DFT results

With a mean-field microkinetic model on optB88-vdW//rev-vdW-DF2 (worse than guessing on published processes), we obtain for thermal PtSi ALD on PtSi(011) (Si termination, b < a < c) with Pt(CH3)2(CO)2 precursor followed by Si3H8 co-reactant (doses: 10 Pa for 2 s then 100 Pa for 10 s, with 5 s purges) (remark: this model missed its lab check; growth from the precursor alone may be false; the model has no sink for the precursor's carbon, so any that stays limits growth; saturation is unsure, as dense layers rebuild the surface; no growth of PtSi, with solid C favoured; that may be false, as this functional puts deposition too far uphill; not yet steady) a net Pt deposition per ALD cycle at 200 °C of 0.013 atoms/nm² and a net Si deposition per ALD cycle at 200 °C of 0.013 atoms/nm².